Calculated properties

crystal; case; functional; remark; O 1s binding energy shift in the initial-state approximation, relative to the O mean in the pristine film [eV]; initial-state contribution to the O 1s binding energy shift, referenced to the same atom with no defect present [eV]
underdense amorphous InGaZnO4 of density 4.75 g/cm³; "O atom (bonded to 3 In; 3.12 Å from the defect) at an O vacancy holding two H (charge +2; as one H on metal and a hydroxyl; the missing O was bonded to 2 In, 1 Ga and 1 Zn; nearest metals Zn at 2.0 Å, Ga at 2.1 Å, In at 2.6 Å, In at 2.7 Å and Ga at 3.3 Å)"; r2SCAN meta-GGA; "not checked against measurements; a learned potential made the glass; without the cell's charged background, about 0.2 eV higher per unit of positive charge; with the core hole its sign may differ"; 0.15; 0.23